ordered In<sub>0.5</sub>Al<sub>0.5</sub>P (R3m), +1% (11-20) biaxial strain by HSE06 hybrid DFT => computed energy band gap 1.88 eV; vs expt.: In0.5Al0.5P (alloy, F-43m): smallest direct gap 2.61 eV (film, 6e+17 carriers per cm³, p-type cladding layer in laser structure, photoreflectance)
ordered CaGe<sub>0.5</sub>Si<sub>0.5</sub>N<sub>2</sub> (I-4) by DFT (PBEsol) => static dielectric constant 15.2
LaCuSeTe (R-3m) by HSE06 hybrid DFT => computed energy band gap 1.54 eV
Ga<sub>2</sub>AlAs<sub>3</sub> (P3m1), +3.6% (0001) biaxial strain, out-of-plane dimension fixed by DFT (PBEsol) => computed lowest direct band-gap energy E<sub>dir</sub> 0.190 eV
CsIrO2 (R-3m) by r2SCAN meta-GGA (remark: without LO-TO splitting) => ω<sub>max</sub>(Γ) 521 cm⁻¹
Cd<sub>6</sub>S<sub>4</sub>TeSe (Cm) by r2SCAN meta-GGA => heat of formation -0.76 eV/atom
ordered Na<sub>0.5</sub>Rb<sub>0.5</sub>BiO<sub>2</sub> (C2) by r2SCAN+D3(BJ)-ATM => one-third of the trace of the high-frequency dielectric tensor 3.686, long-wavelength index of refraction (isotropic average) 1.920
ordered Mg<sub>0.5</sub>Cd<sub>0.5</sub>Te (R3m), uniaxial strain ε = -2% along [0001] by HSE06 hybrid DFT => computed energy band gap 2.14 eV
Ag<sub>2</sub>ZnGeTe<sub>4</sub> (I-4) by DFT (PBEsol) => heat of formation -0.12 eV/atom
LaScNi<sub>2</sub> (Amm2) by MACE-MPA-0 (machine-learned potential) => heat of formation -0.36 eV/atom
V3Mo3Au2 (R32) by DFT (PBEsol) => V/N 14.8 Å^3/atom
PbSiS4 (I-4) by PET-OMat-S (machine-learned potential) => stiffness matrix element C44 11.67 GPa, Poisson's ratio (Hill) 0.242, longitudinal wave speed c<sub>L</sub> in a polycrystal 2.512 km/s, polycrystalline transverse sound velocity 1.466 km/s, Debye temperature from elastic constants 157.9 K